Relaxed structures from a DFT study of the reaction O-GaMe2* + H2O → O-GaMe(OH)* + CH4 (co-reactant's ligand exchange; following O-H* + GaMe3 → O-GaMe2* + CH4; the grafted Ga is bonded to one O and one OH of the surface) on hydroxylated α-Al2O3(0001), with 15.3 bridging OH per nm²

They can include metastable forms, forms that only their symmetry keeps from distorting, and reference structures, such as a clean host or a free molecule. Many lattices were held, and may come from another functional. Learned potentials proposed many of the starting structures, and made any amorphous part.

A slab (49 Al, 1 C, 1 Ga, 24 H and 85 O atoms), relaxed in r2SCAN+rVV10 with the first 35 atoms held:
160
Lattice="12.5758 0 0 -6.2879 10.891 0 0 0 22.5" pbc="T T F"
Al 0.001 0 6
Al 8.085 1.556 6
Al 3.594 3.112 6
Al -0.897 4.668 6
Al 7.187 6.224 6
Al 2.696 7.78 6
Al -1.796 9.335 6
O 11.002 0.59 6.137
O 1.299 1.069 6.137
O 3.871 1.453 6.137
O 6.511 2.146 6.137
O 9.383 2.625 6.137
O -0.621 3.009 6.137
O 2.019 3.702 6.137
O 4.892 4.181 6.137
O 7.464 4.565 6.137
O -2.472 5.258 6.137
O 0.401 5.737 6.137
O 2.972 6.121 6.137
O 5.612 6.814 6.137
O -4.091 7.293 6.137
O -1.519 7.677 6.137
O 1.121 8.369 6.137
O 3.994 8.848 6.137
O 6.565 9.233 6.137
O -3.37 9.925 6.137
O -0.498 10.404 6.137
O 2.074 10.788 6.137
Al 5.39 1.038 7.002
Al 0.899 2.594 7.002
Al 8.984 4.149 7.002
Al 4.492 5.705 7.002
Al 0.001 7.261 7.002
Al -4.49 8.817 7.002
Al 3.594 10.373 7.002
Al 2.695 0.519 7.28
Al 10.78 2.074 7.279
Al 6.29 3.631 7.278
Al 1.797 5.188 7.279
Al -2.694 6.742 7.277
Al 5.39 8.299 7.279
Al 0.9 9.854 7.278
O 4.276 0.068 8.281
O 6.787 0.558 8.276
O 9.599 0.931 8.276
O -0.212 1.621 8.275
O 2.297 2.119 8.283
O 5.108 2.489 8.282
O 7.868 3.177 8.279
O 10.377 3.67 8.271
O 0.62 4.044 8.28
O 3.38 4.732 8.281
O 5.888 5.223 8.279
O 8.698 5.599 8.276
O -1.117 6.29 8.272
O 1.4 6.783 8.277
O 4.208 7.153 8.279
O 6.971 7.846 8.278
O -3.094 8.339 8.276
O -0.283 8.712 8.277
O 2.478 9.401 8.278
O 4.992 9.893 8.275
O -4.772 10.268 8.277
Al 0.002 0.001 9.148
Al 8.088 1.552 9.149
Al -0.903 4.665 9.143
Al 7.189 6.223 9.148
Al 3.597 3.112 9.151
Al 2.697 7.781 9.16
Al -1.797 9.333 9.151
Al 5.389 1.032 9.608
Al 0.899 2.598 9.613
Al 8.98 4.147 9.606
Al 4.491 5.706 9.604
Al -0.007 7.268 9.6
Al -4.491 8.817 9.607
Al 3.591 10.368 9.607
O -0.636 3.227 10.435
O 0.195 5.636 10.438
O 8.361 0.117 10.459
O 11.189 0.475 10.459
O 1.117 0.967 10.465
O 3.866 1.676 10.462
O 6.698 2.028 10.461
O 9.194 2.516 10.461
O 2.223 3.609 10.485
O 4.701 4.08 10.487
O 7.461 4.787 10.461
O -2.292 5.14 10.461
O 2.973 6.327 10.464
O 5.803 6.699 10.457
O 8.301 7.185 10.461
O -1.523 7.901 10.456
O 1.306 8.245 10.467
O 3.801 8.738 10.457
O 6.567 9.46 10.455
O -3.184 9.81 10.466
O -0.682 10.294 10.464
Al 2.698 0.509 11.393
Al 10.78 2.07 11.378
Al 6.303 3.62 11.376
Al 1.745 5.215 11.352
Al -2.686 6.734 11.383
Al 5.391 8.304 11.368
Al 0.907 9.842 11.385
Al 12.556 0.025 11.717
Al 8.066 1.567 11.718
Al 3.578 3.104 11.72
Al -0.917 4.672 11.712
Al 7.169 6.249 11.713
Al 2.658 7.764 11.747
Al -1.812 9.347 11.72
O 5.131 2.637 12.547
O 0.638 4.189 12.493
O 4.248 7.336 12.539
O 6.945 0.433 12.608
H 4.825 0.591 12.645
O 9.607 1.095 12.559
O -0.423 1.546 12.614
O 2.449 2.004 12.607
H 0.321 2.176 12.628
O 7.663 3.095 12.621
O -2.042 3.547 12.603
H 8.423 3.704 12.645
H 4.176 5.143 12.609
O 6.033 5.111 12.602
O 8.704 5.762 12.562
O -1.314 6.197 12.614
O 6.768 7.768 12.617
O -2.935 8.213 12.607
H 7.525 8.38 12.643
O -0.267 8.865 12.558
O 2.274 9.307 12.628
O 5.144 9.783 12.6
H 3.038 9.911 12.643
O -4.767 10.436 12.565
O -2.218 10.868 12.624
O 3.328 4.653 12.748
O 1.637 6.586 12.657
H -0.544 6.792 12.653
H 7.352 0.139 13.428
H -1.641 3.269 13.432
H 6.424 4.818 13.431
H 4.435 7.615 13.435
H -2.532 7.923 13.43
H 5.539 9.495 13.429
H 9.785 1.349 13.465
H 2.777 1.755 13.475
H 5.324 2.817 13.467
H 0.73 4.276 13.471
H 8.874 6.024 13.468
H -0.09 9.104 13.468
H -4.602 10.687 13.475
Ga 2.471 5.817 14.118
O 1.379 4.553 14.935
H 4.651 6.516 15.272
H 3.472 7.845 15.32
C 3.594 6.761 15.415
H 0.926 4.895 15.71
H 3.32 6.477 16.433

A slab (49 Al, 1 C, 1 Ga, 24 H and 85 O atoms), relaxed in r2SCAN+rVV10 with the first 35 atoms held:
160
Lattice="12.5758 0 0 -6.2879 10.891 0 0 0 22.5" pbc="T T F"
Al 0.001 0 6
Al 8.085 1.556 6
Al 3.594 3.112 6
Al -0.897 4.668 6
Al 7.187 6.224 6
Al 2.696 7.78 6
Al -1.796 9.335 6
O 11.002 0.59 6.137
O 1.299 1.069 6.137
O 3.871 1.453 6.137
O 6.511 2.146 6.137
O 9.383 2.625 6.137
O -0.621 3.009 6.137
O 2.019 3.702 6.137
O 4.892 4.181 6.137
O 7.464 4.565 6.137
O -2.472 5.258 6.137
O 0.401 5.737 6.137
O 2.972 6.121 6.137
O 5.612 6.814 6.137
O -4.091 7.293 6.137
O -1.519 7.677 6.137
O 1.121 8.369 6.137
O 3.994 8.848 6.137
O 6.565 9.233 6.137
O -3.37 9.925 6.137
O -0.498 10.404 6.137
O 2.074 10.788 6.137
Al 5.39 1.038 7.002
Al 0.899 2.594 7.002
Al 8.984 4.149 7.002
Al 4.492 5.705 7.002
Al 0.001 7.261 7.002
Al -4.49 8.817 7.002
Al 3.594 10.373 7.002
Al 2.696 0.518 7.28
Al 10.78 2.073 7.278
Al 6.29 3.63 7.279
Al 1.797 5.188 7.279
Al -2.694 6.743 7.277
Al 5.391 8.299 7.279
Al 0.898 9.855 7.278
O 4.275 0.069 8.281
O 6.786 0.56 8.275
O 9.6 0.931 8.276
O -0.211 1.619 8.275
O 2.297 2.12 8.283
O 5.107 2.492 8.281
O 7.869 3.177 8.279
O 10.378 3.669 8.269
O 0.619 4.044 8.28
O 3.377 4.734 8.285
O 5.886 5.223 8.28
O 8.698 5.598 8.276
O -1.116 6.289 8.271
O 1.399 6.783 8.279
O 4.206 7.152 8.28
O 6.972 7.844 8.278
O -3.091 8.337 8.277
O -0.284 8.71 8.278
O 2.477 9.403 8.276
O 4.993 9.893 8.273
O -4.77 10.267 8.276
Al -0.904 4.665 9.138
Al 7.189 6.221 9.149
Al -6.283 10.887 9.146
Al 8.087 1.553 9.153
Al 3.597 3.112 9.152
Al 2.694 7.785 9.153
Al -1.796 9.336 9.159
Al 5.391 1.035 9.61
Al 0.899 2.593 9.611
Al 8.977 4.144 9.606
Al 4.488 5.709 9.605
Al -0.006 7.269 9.6
Al -4.483 8.812 9.608
Al 3.591 10.373 9.605
O -0.637 3.216 10.435
O 0.193 5.634 10.443
O 3.808 8.738 10.447
O 8.362 0.126 10.454
O 11.195 0.469 10.458
O 1.125 0.963 10.465
O 3.867 1.682 10.46
O 6.697 2.038 10.46
O 9.195 2.516 10.463
O 2.214 3.606 10.487
O 4.691 4.086 10.491
O 7.459 4.788 10.46
O -2.291 5.134 10.457
O 2.966 6.335 10.474
O 5.801 6.701 10.458
O 8.305 7.182 10.464
O -1.517 7.886 10.462
O 1.303 8.256 10.467
O 6.573 9.456 10.453
O -3.176 9.799 10.467
O -0.684 10.295 10.459
Al 2.713 0.499 11.383
Al 10.78 2.051 11.382
Al 6.295 3.627 11.38
Al 1.742 5.218 11.354
Al -2.679 6.727 11.388
Al 5.396 8.302 11.365
Al 0.907 9.875 11.392
Al -0.007 0.017 11.714
Al 8.068 1.579 11.729
Al 3.564 3.113 11.724
Al -0.93 4.633 11.699
Al 7.173 6.248 11.715
Al 2.668 7.794 11.725
Al -1.781 9.326 11.737
O 0.636 4.199 12.495
O 4.235 7.336 12.54
O 6.92 0.47 12.578
H 4.859 0.559 12.634
O 9.609 1.082 12.555
O -0.415 1.533 12.616
O 2.462 1.996 12.629
H 0.33 2.16 12.633
O 5.115 2.67 12.555
O 7.659 3.107 12.624
O 10.525 3.52 12.596
H 8.413 3.724 12.646
O 6.027 5.122 12.6
H 4.1 5.196 12.592
O 8.708 5.757 12.561
O -1.33 6.137 12.633
O 6.769 7.767 12.617
O -2.906 8.195 12.616
H 7.522 8.384 12.643
O -0.236 8.985 12.623
O 2.293 9.33 12.603
O 5.154 9.777 12.597
H 3.046 9.946 12.63
O -4.754 10.427 12.56
O -2.208 10.866 12.608
O 3.256 4.697 12.72
H -0.478 6.587 12.714
O 1.572 6.663 12.661
H 0.189 8.157 12.87
H 7.165 0.095 13.428
H 2.88 1.677 13.435
H -1.671 3.273 13.444
H 6.408 4.829 13.433
H 4.419 7.637 13.431
H 5.549 9.492 13.426
H 9.784 1.312 13.468
H 5.342 2.801 13.475
H 0.709 4.28 13.474
H 8.891 6.008 13.467
H -2.511 7.937 13.454
H -4.59 10.679 13.47
Ga 2.401 5.889 14.129
O 1.097 4.859 14.941
H 4.69 6.413 15.166
C 3.656 6.674 15.405
H 3.561 7.765 15.408
H 1.402 4.406 15.731
H 3.435 6.324 16.416

A slab (49 Al, 1 C, 1 Ga, 24 H and 85 O atoms), relaxed in r2SCAN+rVV10 with the first 35 atoms held:
160
Lattice="12.5758 0 0 -6.2879 10.891 0 0 0 22.5" pbc="T T F"
Al 0.001 0 6
Al 8.085 1.556 6
Al 3.594 3.112 6
Al -0.897 4.668 6
Al 7.187 6.224 6
Al 2.696 7.78 6
Al -1.796 9.335 6
O 11.002 0.59 6.137
O 1.299 1.069 6.137
O 3.871 1.453 6.137
O 6.511 2.146 6.137
O 9.383 2.625 6.137
O -0.621 3.009 6.137
O 2.019 3.702 6.137
O 4.892 4.181 6.137
O 7.464 4.565 6.137
O -2.472 5.258 6.137
O 0.401 5.737 6.137
O 2.972 6.121 6.137
O 5.612 6.814 6.137
O -4.091 7.293 6.137
O -1.519 7.677 6.137
O 1.121 8.369 6.137
O 3.994 8.848 6.137
O 6.565 9.233 6.137
O -3.37 9.925 6.137
O -0.498 10.404 6.137
O 2.074 10.788 6.137
Al 5.39 1.038 7.002
Al 0.899 2.594 7.002
Al 8.984 4.149 7.002
Al 4.492 5.705 7.002
Al 0.001 7.261 7.002
Al -4.49 8.817 7.002
Al 3.594 10.373 7.002
Al 2.695 0.518 7.281
Al 10.78 2.073 7.278
Al 6.29 3.631 7.278
Al 1.798 5.189 7.279
Al -2.695 6.743 7.277
Al 5.39 8.299 7.28
Al 0.9 9.854 7.278
O 4.275 0.068 8.282
O 6.786 0.558 8.276
O 9.599 0.931 8.276
O -0.212 1.622 8.278
O 2.297 2.12 8.286
O 5.108 2.489 8.282
O 7.868 3.176 8.279
O 10.378 3.67 8.271
O 0.62 4.044 8.281
O 3.378 4.73 8.281
O 5.888 5.221 8.277
O 8.698 5.598 8.276
O -1.117 6.29 8.273
O 1.397 6.783 8.277
O 4.208 7.152 8.276
O 6.973 7.847 8.275
O -3.093 8.339 8.275
O -0.284 8.712 8.278
O 2.477 9.401 8.277
O 4.992 9.894 8.274
O -4.772 10.27 8.279
Al 8.088 1.551 9.15
Al -0.903 4.665 9.137
Al 7.187 6.224 9.147
Al 3.6 3.113 9.151
Al 2.698 7.781 9.162
Al -1.797 9.333 9.151
Al -6.288 10.889 9.152
Al 5.391 1.032 9.608
Al 0.898 2.596 9.611
Al 8.975 4.147 9.605
Al 4.495 5.71 9.604
Al -0.005 7.269 9.601
Al -4.495 8.817 9.608
Al 3.591 10.366 9.609
O -0.632 3.229 10.443
O 0.197 5.633 10.445
O 2.968 6.325 10.449
O 5.808 6.704 10.445
O 8.36 0.12 10.457
O 11.189 0.477 10.46
O 1.116 0.97 10.47
O 3.865 1.676 10.463
O 6.696 2.031 10.462
O 9.194 2.517 10.461
O 2.212 3.604 10.498
O 4.696 4.078 10.485
O 7.46 4.787 10.461
O -2.293 5.142 10.459
O 8.305 7.185 10.457
O -1.522 7.898 10.458
O 1.306 8.242 10.469
O 3.799 8.737 10.453
O 6.565 9.461 10.457
O -3.183 9.809 10.466
O -0.682 10.294 10.464
Al 1.762 5.226 11.341
Al 2.696 0.507 11.386
Al 10.778 2.066 11.378
Al 6.301 3.624 11.384
Al -2.692 6.737 11.384
Al 5.386 8.301 11.387
Al 0.911 9.841 11.383
Al 12.554 0.016 11.725
Al 8.063 1.57 11.719
Al 3.579 3.102 11.72
Al -0.929 4.674 11.696
Al 7.164 6.252 11.709
Al -1.809 9.346 11.72
Al 2.67 7.768 11.757
O 0.633 4.185 12.514
O 4.252 7.345 12.51
O 6.941 0.435 12.607
H 4.84 0.583 12.638
O 9.605 1.101 12.558
O -0.423 1.544 12.621
O 2.463 1.998 12.634
H 0.331 2.161 12.63
O 5.128 2.641 12.554
O 7.657 3.096 12.623
O -2.042 3.551 12.6
O 6.013 5.121 12.579
H 4.14 5.165 12.614
O 8.701 5.764 12.561
O -1.307 6.192 12.617
H -0.547 6.803 12.639
O 6.774 7.77 12.611
O -2.93 8.212 12.609
H 7.528 8.384 12.638
O -0.266 8.862 12.558
O 2.267 9.312 12.623
O 5.133 9.789 12.593
H 3.043 9.901 12.649
O -4.762 10.437 12.562
O -2.213 10.871 12.624
H 8.407 3.716 12.654
O 3.301 4.651 12.734
O 1.643 6.587 12.66
H 7.351 0.135 13.424
H 2.889 1.67 13.432
H -1.657 3.257 13.43
H -2.529 7.924 13.434
H 5.443 9.467 13.443
H 9.781 1.336 13.47
H 5.334 2.837 13.468
H 0.64 4.383 13.454
H 6.319 4.902 13.464
H 8.85 6.037 13.467
H 4.404 7.364 13.468
H -0.08 9.098 13.468
H -4.605 10.673 13.476
Ga 2.393 5.758 14.132
O 3.82 6.591 14.944
H 1.337 3.73 15.348
H 0.187 5.085 15.307
C 1.242 4.817 15.426
H 3.718 6.657 15.896
H 1.537 5.099 16.44

A slab (49 Al, 1 C, 1 Ga, 24 H and 85 O atoms), relaxed in r2SCAN+rVV10 with the first 35 atoms held:
160
Lattice="12.5758 0 0 -6.2879 10.891 0 0 0 22.5" pbc="T T F"
Al 0.001 0 6
Al 8.085 1.556 6
Al 3.594 3.112 6
Al -0.897 4.668 6
Al 7.187 6.224 6
Al 2.696 7.78 6
Al -1.796 9.335 6
O 11.002 0.59 6.137
O 1.299 1.069 6.137
O 3.871 1.453 6.137
O 6.511 2.146 6.137
O 9.383 2.625 6.137
O -0.621 3.009 6.137
O 2.019 3.702 6.137
O 4.892 4.181 6.137
O 7.464 4.565 6.137
O -2.472 5.258 6.137
O 0.401 5.737 6.137
O 2.972 6.121 6.137
O 5.612 6.814 6.137
O -4.091 7.293 6.137
O -1.519 7.677 6.137
O 1.121 8.369 6.137
O 3.994 8.848 6.137
O 6.565 9.233 6.137
O -3.37 9.925 6.137
O -0.498 10.404 6.137
O 2.074 10.788 6.137
Al 5.39 1.038 7.002
Al 0.899 2.594 7.002
Al 8.984 4.149 7.002
Al 4.492 5.705 7.002
Al 0.001 7.261 7.002
Al -4.49 8.817 7.002
Al 3.594 10.373 7.002
Al 2.694 0.517 7.28
Al 10.779 2.073 7.28
Al 6.291 3.631 7.278
Al 1.797 5.191 7.278
Al -2.694 6.743 7.278
Al 5.39 8.298 7.28
Al 0.9 9.854 7.279
O 4.273 0.071 8.284
O 6.785 0.56 8.278
O 9.6 0.932 8.278
O -0.213 1.621 8.28
O 2.295 2.116 8.285
O 5.106 2.488 8.283
O 7.871 3.175 8.28
O 10.383 3.668 8.277
O 0.617 4.042 8.282
O 3.379 4.73 8.276
O 5.89 5.22 8.276
O 8.702 5.596 8.277
O -1.119 6.292 8.272
O 1.397 6.786 8.272
O 4.211 7.153 8.272
O 6.975 7.844 8.276
O -3.094 8.34 8.274
O -0.286 8.716 8.276
O 2.478 9.403 8.276
O 4.991 9.894 8.274
O -4.775 10.269 8.28
Al 3.596 3.115 9.143
Al -0.902 4.671 9.147
Al 7.192 6.219 9.149
Al 8.089 1.552 9.152
Al 2.698 7.783 9.161
Al -1.799 9.335 9.152
Al 6.285 10.885 9.151
Al 5.39 1.037 9.609
Al 0.895 2.591 9.603
Al 8.985 4.144 9.611
Al 4.5 5.712 9.599
Al -0.006 7.278 9.599
Al -4.496 8.808 9.608
Al 3.588 10.363 9.612
O 0.196 5.636 10.431
O 2.972 6.334 10.426
O 5.814 6.695 10.445
O 8.358 0.124 10.457
O 11.187 0.471 10.466
O 1.105 0.965 10.476
O 3.857 1.682 10.471
O 6.693 2.035 10.466
O 9.201 2.517 10.469
O -0.614 3.217 10.469
O 2.21 3.607 10.482
O 4.7 4.08 10.478
O 7.466 4.782 10.462
O -2.279 5.131 10.468
O 8.312 7.18 10.46
O -1.523 7.905 10.457
O 1.304 8.255 10.459
O 3.799 8.734 10.454
O 6.558 9.446 10.457
O -3.188 9.81 10.463
O -0.69 10.301 10.467
Al 1.772 5.258 11.309
Al 2.685 0.507 11.368
Al 10.785 2.062 11.394
Al 6.302 3.626 11.391
Al -2.674 6.731 11.386
Al 5.377 8.269 11.398
Al 0.905 9.849 11.384
Al 8.065 1.573 11.722
Al 3.589 3.13 11.702
Al -0.89 4.667 11.721
Al 7.178 6.241 11.712
Al -1.818 9.359 11.725
Al 6.245 10.854 11.72
Al 2.664 7.78 11.762
O 4.235 7.319 12.507
O -4.762 10.446 12.545
O 4.043 0.008 12.618
O 6.933 0.446 12.603
H 4.809 0.611 12.643
O 9.605 1.102 12.564
O 2.389 2.063 12.618
O 5.106 2.647 12.567
O 7.657 3.095 12.627
H 1.069 3.4 12.624
O -1.993 3.537 12.621
O 0.699 4.29 12.566
O 6.024 5.115 12.58
H 4.052 5.225 12.646
O 8.719 5.756 12.561
O -1.288 6.197 12.607
O 1.598 6.618 12.611
H -0.516 6.794 12.634
O 6.78 7.754 12.614
O -2.928 8.214 12.616
H 7.538 8.362 12.628
O -0.276 8.885 12.558
O 2.26 9.325 12.62
O 5.117 9.747 12.591
O -0.451 1.46 12.668
H 8.398 3.725 12.66
O 3.246 4.658 12.702
H 3.034 9.915 12.65
H 0.398 1.905 12.764
H 7.324 0.149 13.429
H -2.514 7.92 13.433
H 9.775 1.338 13.476
H 2.758 1.758 13.454
H 5.296 2.878 13.477
H -1.609 3.28 13.464
H 6.318 4.904 13.47
H 8.87 6.019 13.47
H 4.316 7.264 13.477
H -0.066 9.076 13.473
H 5.398 9.43 13.453
H -4.552 10.533 13.474
Ga 2.137 5.665 14.102
O 3.62 6.498 14.871
H -0.026 5.038 15.239
H 1.138 3.719 15.394
C 1.02 4.805 15.452
H 3.567 6.537 15.828
H 1.265 5.127 16.467

A slab (49 Al, 1 C, 1 Ga, 24 H and 85 O atoms), relaxed in r2SCAN+rVV10 with the first 35 atoms held:
160
Lattice="12.5758 0 0 -6.2879 10.891 0 0 0 22.5" pbc="T T F"
Al 0.001 0 6
Al 8.085 1.556 6
Al 3.594 3.112 6
Al -0.897 4.668 6
Al 7.187 6.224 6
Al 2.696 7.78 6
Al -1.796 9.335 6
O 11.002 0.59 6.137
O 1.299 1.069 6.137
O 3.871 1.453 6.137
O 6.511 2.146 6.137
O 9.383 2.625 6.137
O -0.621 3.009 6.137
O 2.019 3.702 6.137
O 4.892 4.181 6.137
O 7.464 4.565 6.137
O -2.472 5.258 6.137
O 0.401 5.737 6.137
O 2.972 6.121 6.137
O 5.612 6.814 6.137
O -4.091 7.293 6.137
O -1.519 7.677 6.137
O 1.121 8.369 6.137
O 3.994 8.848 6.137
O 6.565 9.233 6.137
O -3.37 9.925 6.137
O -0.498 10.404 6.137
O 2.074 10.788 6.137
Al 5.39 1.038 7.002
Al 0.899 2.594 7.002
Al 8.984 4.149 7.002
Al 4.492 5.705 7.002
Al 0.001 7.261 7.002
Al -4.49 8.817 7.002
Al 3.594 10.373 7.002
Al 2.695 0.519 7.279
Al 10.78 2.075 7.28
Al 6.29 3.631 7.278
Al 1.797 5.188 7.279
Al -2.693 6.742 7.279
Al 5.39 8.298 7.278
Al 0.899 9.854 7.279
O 4.273 0.068 8.281
O 6.786 0.558 8.278
O 9.598 0.932 8.279
O -0.215 1.623 8.278
O 2.295 2.116 8.28
O 5.105 2.486 8.278
O 7.871 3.176 8.28
O 10.384 3.67 8.279
O 0.616 4.043 8.279
O 3.377 4.734 8.278
O 5.891 5.225 8.274
O 8.703 5.598 8.278
O -1.114 6.29 8.277
O 1.398 6.783 8.275
O 4.21 7.155 8.276
O 6.972 7.844 8.279
O -3.095 8.339 8.275
O -0.285 8.713 8.275
O 2.482 9.403 8.276
O 4.991 9.894 8.275
O -4.776 10.268 8.278
Al 12.574 0 9.145
Al 3.593 3.115 9.146
Al 7.19 6.218 9.148
Al 8.085 1.553 9.153
Al -0.894 4.671 9.152
Al 2.696 7.78 9.15
Al -1.796 9.332 9.151
Al 5.385 1.037 9.608
Al 0.899 2.6 9.606
Al 8.987 4.145 9.608
Al 4.491 5.706 9.604
Al 0.002 7.266 9.607
Al -4.495 8.813 9.603
Al 3.586 10.369 9.607
O 1.312 8.274 10.447
O 8.358 0.12 10.465
O 11.183 0.472 10.464
O 1.102 0.964 10.467
O 3.859 1.682 10.467
O 6.696 2.032 10.462
O 9.2 2.517 10.468
O -0.617 3.222 10.467
O 2.202 3.598 10.475
O 4.714 4.072 10.453
O 7.469 4.784 10.46
O -2.28 5.137 10.47
O 0.214 5.631 10.459
O 2.977 6.349 10.452
O 5.805 6.692 10.459
O 8.3 7.183 10.46
O -1.527 7.898 10.454
O 3.81 8.741 10.463
O 6.559 9.449 10.456
O -3.192 9.812 10.461
O -0.696 10.299 10.464
Al 2.683 0.518 11.368
Al 10.784 2.07 11.388
Al 6.297 3.623 11.383
Al 1.812 5.225 11.415
Al -2.694 6.736 11.375
Al 5.393 8.278 11.382
Al 0.889 9.852 11.389
Al 8.066 1.568 11.723
Al 3.588 3.146 11.702
Al -0.889 4.675 11.719
Al 7.173 6.233 11.716
Al 2.681 7.793 11.718
Al -1.828 9.368 11.725
Al 6.246 10.871 11.709
H -0.59 6.91 12.455
O 4.232 7.308 12.546
O -0.289 8.896 12.547
O -4.771 10.445 12.548
O 4.035 0.013 12.615
O 6.924 0.446 12.585
H 4.798 0.619 12.643
O 9.611 1.101 12.567
O -0.437 1.489 12.644
O 2.387 2.058 12.614
O 5.108 2.647 12.564
O 7.665 3.091 12.625
O -2.007 3.553 12.619
O 0.644 4.334 12.629
O 3.195 4.647 12.617
O 6.053 5.1 12.606
O 8.721 5.763 12.565
O -1.278 6.235 12.606
O 1.578 6.68 12.574
O 6.774 7.755 12.619
O -2.944 8.221 12.605
H 7.533 8.363 12.634
O 2.283 9.324 12.627
O 5.131 9.75 12.602
H 3.031 9.95 12.648
H 0.408 1.959 12.654
H 8.416 3.709 12.651
H 3.927 5.286 12.658
H 1.075 3.509 12.878
H 2.774 1.756 13.443
H -1.603 3.276 13.447
H 6.45 4.813 13.433
H -2.553 7.952 13.442
H 5.504 9.475 13.443
H 7.19 0.181 13.468
H 9.764 1.356 13.478
H 5.263 2.928 13.467
H 8.869 6.04 13.47
H 4.404 7.514 13.466
H -0.078 8.888 13.493
H -4.575 10.61 13.47
Ga 1.14 6.485 14.3
H 1.631 8.717 14.284
O 1.1 8.202 14.923
H 1.539 4.256 15.377
H -0.177 4.685 15.429
C 0.836 5.067 15.57
H 0.95 5.431 16.591
